Simulation summary

Compound, Symmetry, Method, Cell volume per atom [Å^3/atom]
Hf2SnO2S4, "P-3m1, #164", r2SCAN+rVV10, 18.8
Cu2In2SiS6, "Cc, #9", r2SCANh, 20.8
Sc2ZrS5, C2/m, r2SCAN, 22.6
AlSbOF4, "Cc, #9", r2SCAN, 14.4
VSBr3, "P2/c, #13", r2SCAN+U+rVV10, 26.6
Ca4La2Ru, "C2/m, #12", r2SCAN, 37.7
ordered Li3Sb0.5As0.5, "I4_1/amd, #141", r2SCAN, 15.9
Cs2CoFe2O6, "I-42d, #122", r2SCAN+U, 19.5
CoMn2OsO6, "P2_1/c, #14", r2SCAN+U, 10.6
NdZn2Si2, "I4/mmm, #139", r2SCAN, 18.1
La2Cu2Ag, "P4/mbm, #127", PBE, 23.7
CeGdAu, "Pnma, #62", r2SCAN, 28.0